[TASK] O-vacancy defect with NH added, near the a-SiO2/a-InGaZnO4 heterointerface, 1.3 Å deep in a-InGaZnO4, measured from interface 1 (remark: one site in one model; a metastable level in HSE06; the glass itself may hold the carrier; the passivant doesn't stay bonded at the defect; includes a wider rearrangement of the stack; the same calculation in HSE06 missed its lab check): transition level above valence band of amorphous InGaZnO4 (+3/+2) = 0.33 eV, transition level above valence band of amorphous InGaZnO4 (+2/+1) = 0.35 eV
[r²SCAN] substitutional nitrogen (N_O) with additional fluorine near the a-Al2O3/a-InGaZnO4 heterointerface, 2.5 Å deep in a-InGaZnO4, measured from interface 1 (remark: one site in one model; a metastable level in HSE06; the glass itself may hold the carrier; includes a wider rearrangement of the stack; the same calculation in HSE06 missed its lab check): transition level above valence band of amorphous InGaZnO4 (+1/0) = 1.51 eV